Calculated properties

Ru2Si (Pnma), complex of one Ru atom on an Si site and one Si vacancy by RPBE + transition-state theory with r²SCAN vibrations (remark: the same calculation in r2SCAN missed its lab check on diffusion in compounds; its lowest form is Ru vacancy plus 2 × Ru on Si's site; a lower path may exist) → log10 of the defect diffusion coefficient along the b axis in cm²/s at 300 °C -30.4
bare CoSi2(111), ending in a Si-Co-Si trilayer, Cl atom (in Cl3Zr; bonded to Zr) of reacted ZrCl4 (split into Cl3Zr (on Co and Si) and Cl (on Co and Si)), coverage 0.91 per nm² by r²SCAN ΔSCF on r²SCAN+rVV10 geometries (remark: its lab check passed, but had no case like this; other products may be lower) → EB(Cl 2p3/2) (EF = 0, calibrated to one experimental line) 198.06 eV
amorphous InGaZnO4 of low density (5.53 g/cm³), Ga atom (bonded to 4 O; 3.69 Å from the defect) at an O vacancy holding one H (charge +1; as H on metal; the missing O was bonded to 3 In and 1 Zn; nearest metals In at 1.8 Å, In at 2.5 Å, In at 2.8 Å, In at 2.9 Å and Zn at 3.0 Å) by HSE06 on r²SCAN geometries (remark: such values missed their lab check; a learned potential made the glass) → nuclear quadrupole coupling constant C_Q of ⁷¹Ga 24.3 MHz
Ni/Si-terminated NiSi(111): SiCl2OC(CH3)(CHC(CH3)(O))* -> acac* + SiCl2*, acac: acetylacetonate by harmonic transition-state theory on rev-vdW-DF2 (remark: this method missed its lab check on barriers) → log10 of the site-normalized backward rate constant in s⁻¹ at unit coverages, 300 °C 4.7
bare TiN(100), surface Ti atom (bonded to 5 N, and to Cl of the adsorbate; 0.1 Å below the adsorbate-free surface's top heavy atom; one of 3 alike) beside intact adsorbed AlCl3, coverage 0.86 per nm² by RPBE ΔSCF on r²SCAN+rVV10 geometries (remark: its lab check passed, but had no case like this) → binding energy offset of the titanium 2p3/2 photoemission peak from the substrate's own peak 0.04 eV
gaseous OsF, name: osmium monofluoride by PBE0-D3(BJ)//ωB97X-D3(BJ) (remark: not checked against measurements; includes a large, rough spin-orbit shift) → first vertical ionization energy 8.83 eV, adiabatic ionisation potential (AIP) 8.81 eV, vertical electron affinity (VEA) 1.42 eV, EA_adiab 1.63 eV
amorphous oxide with a metal composition of In:Ga:Zn = 4:1:1, O atom (bonded to 3 In and 1 Ga; 3.99 Å from the defect) at interstitial H (charge -1; as a hydroxyl; nearest metals In at 2.4 Å, In at 2.5 Å, In at 2.8 Å, In at 2.9 Å and In at 2.9 Å) by r²SCAN (remark: not checked against measurements; a learned potential made the glass; it may ionize in a larger cell; metals trap two of the electrons, and in HSE06 such forms are almost never as stable as charge +1; includes a lasting rearrangement of the glass; without the cell's charged background, about 0.2 eV higher per unit of positive charge; with the core hole its sign may differ) → initial-state O 1s core-level shift (CLS) from the mean O binding energy in the defect-free film -0.07 eV, initial-state oxygen 1s core-electron binding energy minus that of the same atom without the defect 0.07 eV
one Ni atom on suspended single-layer 1T-TiS2 with a closest-spaced pair of V_S, one per face, transition state for permeation through the layer by r²SCAN+rVV10 → atom-to-midplane distance of the sheet 2.24 angstrom, net atomic charge of Ni from Bader analysis 0.37 e, shortest Ni-S distance 2.12 angstrom, shortest Ni-Ti distance 2.30 angstrom, energy penalty for distorting the sheet -0.10 eV
ZrO2, polar orthorhombic phase (Pca21), film orientation (001), biaxial strain -2%, domain state: single, tensor axes: 1 = long axis, 3 = P direction from the fluorite reference by LDA (remark: not checked against measurements) → stiffness tensor element c44 90 GPa, stiffness tensor element c55 104 GPa, stiffness tensor element c66 149 GPa
surface-fluorinated wurtzite ZnO(10-10), θ(F) = 11.9 nm⁻², reaction Zn* + 2 F* + HNMe2(g) → Zn vacancy + ZnF(NMe2)(g) + HF(g) at a top Zn atom (originally bonded to 4 F and 1 O), 1.34 nm² supercell by HSE06-D3(BJ)//r²SCAN+rVV10 (remark: r2SCAN+rVV10 missed its lab check on which materials etch; the surface is metastable, as it has a lower form) → total reaction energy per atom removed 3.14 eV
H interstitial near the interface of noncrystalline SiO2 on noncrystalline InGaZnO4 (model 2), host a-InGaZnO4, depth from interface 2: 3.5 Å, bonded neighbors: 1 O at q = +1, 1 Ga and 1 In at q = -1, Fermi level: VBM of a-InGaZnO4, reservoir: H2 molecules by r²SCAN (remark: one site in one model; its depth differs with its charge; not checked against measurements) → E^f (q = +1) -2.60 eV
clean (110) surface of tungsten, reaction HfCl4 → HfCl3* + Cl* at a full inhibitor layer of butanal (bound by butanal → C4H7O* + ½ H2; 4.0 per nm²), less one molecule per cell,, at a gas pressure of 10 Pa, in a 1.48 nm² simulation cell by transition-state theory on rev-vdW-DF2//r²SCAN+rVV10 (remark: not checked against measurements; with estimated vibrations) → log10 of the surface reaction rate constant relative to the adsorbed state, k in s⁻¹, T = 250 °C 12.2
argutite (germanium(IV) oxide), Ag on the Ge site, lowest-energy configuration for each charge state by HSE06 (remark: the supercell may bias an open shell's anisotropy; not checked against measurements) → biaxial strain coefficient of the formation energy, (001) plane, tensile strain positive, charge state q = 0 -165 meV/%, dE_f/dε (uniaxial stress ∥ [100], tensile ε > 0, q = 0) -45 meV/%
free pair of neutral hydrogen atoms, lowest-energy spin-unrestricted solution found by scalar-relativistic r²SCAN → N↑ − N↓ at 0.05 Å separation 0.00, N↑ − N↓ at 0.07 Å separation 0.00, N↑ − N↓ at 0.1 Å separation 0.00, N↑ − N↓ at 0.125 Å separation 0.00, N↑ − N↓ at 0.15 Å separation 0.00, N↑ − N↓ at 0.2 Å separation 0.00
cerium-doped tetragonal-phase HfO2 (P42/nmc), doping level 6.25% of cation sites, stress-free, Hf30Ce2O64 SQS supercell, one configuration by r²SCAN+rVV10 → mean Born charge of cerium 5.34 e, mean Born charge of hafnium 5.31 e, mean Born charge of oxygen -2.66 e
gaseous GaF2Br, name: bromodifluorogallium by ωB97M-V//ωB97X-D3(BJ) (remark: not checked against measurements) → adiabatic ionisation potential (AIP) 11.31 eV, vertical electron affinity (VEA) 0.61 eV, EA_adiab 1.90 eV, anion vertical detachment energy 3.21 eV
Ga + Tc system (two neutral atoms in free space), lowest-energy spin-unrestricted solution found by scalar-relativistic r²SCAN (remark: spin-contaminated, so the true ground state's may differ) → N↑ − N↓ at 2.2 Å separation 4
the reaction W(N(CH3)2)2* → W(N(CH3)2)* + N(CH3)2* on Si-terminated tetragonal WSi2(112) by harmonic transition-state theory on rev-vdW-DF2 (remark: this method missed its lab check on barriers) → log10 of the forward rate coefficient in s⁻¹ at 200 °C 10.0, log10 of the forward rate coefficient in s⁻¹ at 300 °C 10.8, log10 of the forward rate coefficient in s⁻¹ at 400 °C 11.3, log10 of the site-normalized backward rate constant in s⁻¹ at unit coverages, 300 °C 7.5
amorphous SiO2 with 4.1 OH per nm², O atom (in C7H9O2Si; bonded to H and Si; accepting an H bond from O) of the adsorbed product of the step O-SiPh(OMe)2* + H2O → O-SiPh(OH)(OMe)* + MeOH (earlier: SiPh(OMe)3 binds at O-H and loses OMe as MeOH), coverage 0.69 per nm² by HSE06 ΔSCF on r²SCAN+rVV10 geometries (remark: not checked against measurements; one small patch, and a learned potential made the glass; the surface is metastable, as it has a lower form; the product may have lower forms) → XPS chemical shift of O 1s vs. O bonded to 2 H in H2O(g) -0.83 eV
Cl-precovered Rh(111) (6.0 Cl per nm²) with adsorbed N2O, supercell area of 1.01 nm² by rev-vdW-DF2 → q_Bader(ads) -0.08 e, work-function difference between the surface with and without the adsorbate 0.00 eV, maximum harmonic vibrational wavenumber of the adsorbate 2315 cm^-1
Cl in place of one Si atom 5.3 Å below the Si-terminated ZrSi2(021) surface, axes c < a < b by rev-vdW-DF2 (remark: this method missed its lab check on pure metals) → ΔE for host + HCl(g) → host with Cl replacing one Si + ½ H2(g) + Si(s) 1.65 eV
SiBCN (amorphous, 8 at% H, model formula Si28B24N54C8H10), one Ar atom, guest in the most stable position of one cell, its centre 2.57 Å from the nearest atom of the empty glass, nearest guest–host pair Ar–H at 2.59 Å by PBE0-D3(BJ) on r²SCAN+rVV10 geometries (remark: not checked against measurements; the glass is a bond-switching model) → solution energy E_sol (gas-phase reference, negative = bound) -0.11 eV
amorphous WO3 with 4.1 OH per nm² (a model of tungsten's native oxide), reaction MoO2Cl2 → MoO2Cl* + Cl*, 1.46 nm² cell by ωB97M-V//r²SCAN+rVV10 (remark: r2SCAN+rVV10 missed its lab check on barriers; one patch of a glass that a learned potential made; the saddle may be that of another motion) → ETS − EIS, with the adsorbed state as initial state (IS) 0.47 eV, ETS − E(separated reactants) -0.36 eV
solution-phase reaction H2O2 + Ge(OH)(GeH3)2(SiH3) → H2O + Ge(OH)(GeH3)(SiH3)(OGeH3) (solvent: water), undissociated species, c = 1 mol/L, pure H2O as implicit solvent only by r²SCAN-D4/SMD//B3LYP-D4 (remark: checked against only a few measurements) → ΔrG(25 °C) -355.4 kJ/mol
m-hafnium(IV) oxide, Ru on the Hf site, total magnetic moment 2 μB for q = 0 and 1 μB for q = -1 by r²SCAN (remark: the host also self-traps holes; such energies were too low in their lab check) → vertical photoluminescence energy for hole capture at charge -1 1.46 eV, vertical excitation energy from the VBM to the defect level, initial charge state 0 3.00 eV
4H-carborundum (P63mc), B on the C site, 4H, site C_k, charge 0, 2S = 1, n_def = 1 × 10²⁰ cm⁻³ by PBEsol (partly with r²SCAN force constants) + T-matrix and Boltzmann transport (remark: the same calculation in r2SCAN missed its lab check; leaves out scattering by the defect's spin or reorientation; rough, as its electronic state depends on the k-points; the force constants are rough; sensitive to a small gap between the defect's levels) → κ_lat perpendicular to c at 300 K 236 W/(m·K), phonon thermal conductivity parallel to the c-axis at T = 300 K 228 W/(m·K)
gaseous P(tBu)Cl2, name: (tert-butyl)dichlorophosphine by binary-encounter-Bethe (BEB) theory on Hartree-Fock orbitals with an ωB97M-V threshold (remark: not checked against measurements) → σ_max (total electron-impact ionization) 19.5 Å², position of the maximum in the electron ionisation cross-section 72 eV
Al substituting for Ru at the Σ3 (112)[1-10] symmetric tilt grain boundary in CsCl-type RuAl, 1.15 solute atoms per nm² by PBEsol + Landauer transport (remark: the same calculation in r2SCAN missed its lab check on pure metals' clean boundaries; may not be converged) → RA_doped − RA_clean 0.224 fΩ m², RA product 0.846 fΩ m², R̄ 53.6 %, areal Landauer conductance 0.6332 ×10¹⁵ S/m²
amorphous oxide with a metal composition of In:Ga:Zn = 10:1:1, O atom (bonded to 4 In; 3.00 Å from the defect) at an O vacancy holding one H (charge +1; as H on metal; the missing O was bonded to 3 In; nearest metals In at 1.9 Å, In at 2.2 Å, In at 2.8 Å, In at 3.3 Å and In at 3.6 Å) by HSE06 on r²SCAN geometries (remark: such values missed their lab check; a learned potential made the glass) → C_Q(¹⁷O) 2.00 MHz
second transition state in the aqueous cleavage of the Si-O bond of Si(CH3)2(OH)-OSiH3 (a cluster model of a low-k organosilicate) by water (helped by H3PO4), 3 further explicit waters, etchant at 1 mol/L, associative path; at this point: Si-O breaks and H transfer by ωB97M-V/SMD//B3LYP-D4 → Wiberg bond index (WBI) for the Si-O bond to the departing group 0.21, IAO net charge q(Si) of the central atom 1.66 e, IAO charge q(O) of the leaving atom -0.86 e
amorphous oxide with a metal composition of In:Ga:Zn = 3:1:2, In atom (neighbours O at 2.07, 2.12, 2.15, 2.23 and 2.28 Å; nearest metal In at 3.28 Å; 3.01 Å from the defect) at an O vacancy (charge +2; the missing O was bonded to 3 In and 1 Zn; nearest metals Zn at 1.9 Å, In at 1.9 Å, In at 2.6 Å, In at 2.9 Å and In at 3.0 Å) by r²SCAN (remark: such values missed their lab check, which had only other elements; a learned potential made the glass) → quadrupole coupling constant C_Q of ¹¹⁵In 281 MHz, asymmetry parameter η of the electric field gradient tensor 0.36
ion-pair process e⁻ + RuF(CO)2 → [RuF(CO)]⁻ + [CO]⁺ + e⁻ (gas phase) by B2GP-PLYP-D3(BJ)//ωB97X-D3(BJ) (remark: not checked against measurements) → thermochemical threshold Eth(0 K) 14.00 eV